Computed values

| formula | system | functional | remark | Bader charge on the Na atom [e] | Bader volume of Na [Å³] | magnetic moment of the sodium atom, m(Na) [Bohr magnetons] | minimum interatomic distance to Na [Å] |
|---|---|---|---|---|---|---|---|
| Ti-site Na in amorphous Ti38B25N37 | site average | r²SCAN | a learned potential made the glass | 0.81 | 6.9 | 0 | 2.17 |